trigonal Sr3Al2MoO9 (P-3m1, trigonal) by r2SCAN shifted to the HSE06 gap → refractive index at long wavelengths 2.15, electronic permittivity 4.64, refractive index at 589 nm 2.26, birefringence at long wavelengths 0.022, birefringence at 589 nm 0.026, onset of direct absorption at 1 per μm 2.91 eV
tetragonal Ca2MnO3 (I4/mmm, tetragonal) by r2SCAN+U shifted to the HSE06 gap → refractive index at long wavelengths 1.91, electronic permittivity 3.66, refractive index at 589 nm 1.95, birefringence at long wavelengths 0.006, birefringence at 589 nm 0.010, Abbe number 34
monoclinic VSbS4 (C2/m, monoclinic) by r2SCAN+rVV10 shifted to the HSE06 gap → refractive index at long wavelengths 3.43, electronic permittivity 11.8, refractive index at 589 nm 3.24, birefringence at long wavelengths 1.013, birefringence at 589 nm 0.926, onset of direct absorption at 1 per μm 1.35 eV
K4US5 (I4) by r2SCAN+rVV10 shifted to the HSE06 gap → refractive index at long wavelengths 2.13, electronic permittivity 4.52, refractive index at 589 nm 2.34, birefringence at long wavelengths 0.095, birefringence at 589 nm 0.087, onset of direct absorption at 1 per μm 2.43 eV